Computed values

| Crystal | Space group | System | Theory | Calculated minimum direct band gap [eV] |
|---|---|---|---|---|
| YAl4BN6 | #156 | at a pressure of 12 GPa | LDA | 2.663 |